First-principles data

| compound | space group | system | experiment | functional | remark | result |
|---|---|---|---|---|---|---|
| Sn3SSeTe | Imm2, #44 | - | - | r2SCAN meta-GGA | - | enthalpy of formation -0.33 eV atom⁻¹ |
| Al2InC | P6_3/mmc, #194 | at 4 GPa | - | r2SCAN meta-GGA | - | mean density of states in a window of roughly ±0.2 eV centred on EF 0.117 states/eV per atom |
| Al2CoPd6 | Fmmm, #69 | -1% biaxial strain in the (001) plane | - | DFT (PBEsol) | - | longest Al–neighbour distance in the first coordination sphere 2.984 Å; lattice strain perpendicular to the (001) planes 1.282 % |
| K2GeBr6 | I4/m | - | - | DFT-LDA | - | average electron effective mass 0.40 m_0 |
| ScYLi2S4 | P2/m, #10 | - | - | DFT (PBEsol) | - | average distance from the S site to its 6 nearest neighbors 2.646 Å |
| Pr2O3 | P-3m1 | -1.2% biaxial strain in the (11-20) plane | unstrained Pr2O3 (D5_2 type, P-3m1): a = 3.86, c = 6.01 Å; unstrained Pr2O3 (trigonal, P-3m1): density 6.88 g/cm³ | DFT (PBEsol) | - | a-axis length 3.758 Å; c-axis lattice parameter 5.788 Å; crystallographic density Dx 7.650 g/cm3; ⟨dNN⟩ 2.330 Å; distance from oxygen to the closest atom in its first coordination shell 2.274 Å; longest O–neighbour distance in the first coordination sphere 2.610 Å |
| Nb5Ru | Cmmm | +4.5% shear strain between [001] and [100] | - | SevenNet-l3i5 (machine-learned potential) | - | strain energy per atom 2.467 meV per atom; τ_shear 1.021 GPa |
| Cd2Sn2AsSb3 | C2 | - | - | vdW-DF2 | - | enthalpy of formation -0.07 eV atom⁻¹ |
| VMoSeTe3 | P3m1, #156 | - | - | HSE06 hybrid DFT | doubtful: it includes the strain energy of another functional's geometry | enthalpy of formation -0.47 eV atom⁻¹ |
| AgCo8Nb3 | P3m1, #156 | at 12 GPa | - | BEEF-vdW | - | mean density of states in a window of roughly ±0.4 eV centred on EF 1.210 states/eV per atom; spin polarization near the Fermi level -8.64 %; maximum site-projected spin moment 0.638 Bohr magnetons |
| Ga4ZnMnO8 | F-43m, #216 | - | - | MACE-MPA-0 (machine-learned potential) | - | average volume per atom 11.1 Å³/atom |
| Ga2AlIn3N3Sb3 | P31m, #157 | - | - | PET-MAD-S 1.6 (machine-learned potential) | - | K0 70 GPa |
| TlCoCl3 | P63/mmc | spins up-down-up-down | - | AM05 | - | magnetic moment 0.00 μ_B/atom |
| Rh5Mo | Cmmm, #65 | - | - | SevenNet-l3i5 (machine-learned potential) | without LO-TO splitting | top zone-centre optical mode 199 cm-1 |
| CuNi3O | Pm-3m, #221 | - | - | BEEF-vdW | - | average volume per atom 11.1 Å³/atom |
| V2GaAlO8 | Cm, #8 | on the lattice of AlGaNb2O8 | - | r2SCAN meta-GGA | doubtful | average electron effective mass 3.15 m_0 |